DFT results

compound, system, functional, shortest F_ads–Ta_surf bond distance [angstrom]
XeF₂ adsorbate on the clean (110) surface of tantalum, "coverage 0.81 per nm², reacted: split into Xe (unbound) and 2 × F (on Ta), 2 Xe-F bonds opened", rev-vdW-DF2, 2.21